With PBEsol, we obtain for Al<sub>3</sub>Li (Cmmm) a volume of 16.2 Å³/atom.

With LDA, we obtain for Re<sub>2</sub>S<sub>5</sub>TeW (Cm) a volume of 18.5 Å³/atom.

Calculations on NbV<sub>2</sub> (Fd-3m) with SevenNet-0 (machine-learned potential) yield a volume of 15.1 Å³/atom.

Calculations on AgPt (P4/nmm) with r²SCAN yield a volume of 16.1 Å³/atom.

Calculations on AcAg<sub>2</sub>BS<sub>4</sub> (I222) with PBEsol yield a volume of 19.3 Å³/atom.

Calculations on BeSe<sub>2</sub>Zn (P3m1) (-3% uniaxial strain along [0001]) with PET-MAD-S 1.6 (machine-learned potential) yield a volume of 19.6 Å³/atom.

With PBEsol, we obtain for MgPoTeZn (Cc) a volume of 32.1 Å³/atom.

Calculations on chalcopyrite CdGeAs2 (I-42d) with r²SCAN yield a volume of 25.3 Å³/atom.